Computed values

[r²SCAN] CrLaSe2Cl [Cmcm]: calculated E_gap = 0.73 eV
[DD-r²SCANH with spin-orbit coupling] Cs2SrO4 [I-42d]: calculated E_gap = 6.00 eV